Simulation summary

Crystal; Symmetry; Case; Theory; Result
TiMo5Ge2; P-4m2, No. 115; neutral germanium on the molybdenum site (GeMo) (next to 2 Ti), 32 atoms per supercell, pure elements as reference; DFT (PBEsol); defect formation enthalpy ΔHf 1.51 eV
Co4ZnAl5(110) surface; P4/mmm, No. 123; d_slab = 4.0 Å; DFT (PBEsol); surface energy σ 2.09 J/m²
Zr4MnRh3(110) surface; P4/mmm, No. 123; d_slab = 9.1 Å; DFT (PBEsol); workfunction 4.07 eV
Ca3RhSn3(110) surface; C2/m, No. 12; d_slab = 8.4 Å; DFT (PBEsol); surface energy σ 0.90 J/m²
Hf6In5Sb(010) surface; Cmmm, No. 65; d_slab = 6.6 Å; DFT (r2SCAN); "average nearest-neighbor distance 3.056 Å; film thickness t from the outermost nuclear positions 5.197 Å; smallest interatomic separation 3.003 Å"
CoSi4; P3121, No. 152; -; DFT (PBEsol); near-Fermi-level density of states (DOS, window half-width ≈ 0.4 eV) 0.239 states/eV per atom
Pd2CuIn; I4/mmm, No. 139; -; DFT (PBEsol); B0 164 GPa
Sc4Ir3Ni; I4/mmm, No. 139; ruthenium substitutional on iridium (RuIr) (site 1 of 2), 1 of 12 replaced; DFT (PBEsol); substitutional energy 0.84 eV